DFT results

Crystal, System, Method, Remark, Result
interstitial H near the interface of orthorhombic Hf0.5Zr0.5O2(100) on amorphous SiO2, "6.2 Å into the orthorhombic Hf0.5Zr0.5O2 from interface 2, bonded to 1 O at charge +1, bonded to 1 Hf + 1 Zr at charge -1", DFT-r2SCAN, one site in one model; its depth differs with its charge; the same calculation in HSE06 missed its lab check, transition level above valence band of orthorhombic Hf0.5Zr0.5O2 (+1/-1) 3.05 eV
O vacancy with 2 N in place of 2 O beside it near the interface of orthorhombic Hf0.5Zr0.5O2(100) on amorphous Al2O3, "depth in a-Al2O3 = 0.0 Å, relative to interface 1", TASK, one site in one model; involves a charge at which two N have bonded as N2 or its anion; the defect moves or rebonds away from this site; includes a wider rearrangement of the stack; the same calculation in HSE06 missed its lab check, transition level above valence band of orthorhombic Hf0.5Zr0.5O2 (+2/0) 2.63 eV